Task: estimate the GGA-PBEsol result for a (100) surface slab of BaMgGa3 (~14 Å thick, outermost Ga replaced by In).
Answer: mean density of states in a window of roughly ±0.2 eV centred on EF 0.469 states/eV per atom

Q: What does v2-sregTM give for the Ti3Rh4Au(10-10) surface [R-3m] (slab thickness = 6.3 Å)?
A: The mean density of states in a window of roughly ±0.2 eV centred on EF is 0.803 states/eV per atom.

Task: estimate the r2SCAN+D3(BJ) result for PdV2Te6 [C2/m].
Answer: mean density of states in a window of roughly ±0.2 eV centred on EF 0.616 states/eV per atom, spin polarization near EF 55.56 % and maximum spin magnetic moment on a single atom 1.835 Bohr magnetons

Task: estimate the GGA-PBEsol result for the (100) surface of Ti3W4 [Fmm2] (7.9 Å film).
Answer: mean density of states in a window of roughly ±0.2 eV centred on EF 1.174 states/eV per atom

Q: What does HISS give for the Sc3Pd2In3(10-10) surface [P-62m] (slab thickness = 6.4 Å)?
A: The mean density of states in a window of roughly ±0.2 eV centred on EF is 0.576 states/eV per atom.

Task: estimate the HISS result for Y3Ru2Au [P4/mmm].
Answer: mean density of states in a window of roughly ±0.2 eV centred on EF 0.372 states/eV per atom

Q: What does r2SCAN+rVV10 give for the (110) surface of MgHfNiZn [F-43m] (11.1 Å film)?
A: The mean density of states in a window of roughly ±0.2 eV centred on EF is 0.521 states/eV per atom.

Q: What does HSE give for the (110) surface of HfZr3N4 [P4/mmm] (9.1 Å film)?
A: The mean density of states in a window of roughly ±0.2 eV centred on EF is 0.354 states/eV per atom.

Q: What does r²SCAN give for the MgLa2Zn(110) surface [Fm-3m] (slab thickness = 5.4 Å)?
A: The mean density of states in a window of roughly ±0.2 eV centred on EF is 1.354 states/eV per atom.

Task: estimate the HSE result for HoCu2In [Fm-3m].
Answer: mean density of states in a window of roughly ±0.2 eV centred on EF 1.466 states/eV per atom, spin polarization near EF -74.12 % and maximum spin magnetic moment on a single atom 3.422 Bohr magnetons

Q: What does HSE give for the AgIn(10-10) surface [P6/mmm] (slab thickness = 8.2 Å) (remark: doubtful)?
A: The mean density of states in a window of roughly ±0.2 eV centred on EF is 0.284 states/eV per atom.

Q: What does DFT-LDA give for the (100) surface of O'3-NaNiO2 [C2/m] (7.5 Å film)?
A: The mean density of states in a window of roughly ±0.2 eV centred on EF is 0.307 states/eV per atom, the spin polarization near EF is -35.78 % and the maximum spin magnetic moment on a single atom is 0.724 Bohr magnetons.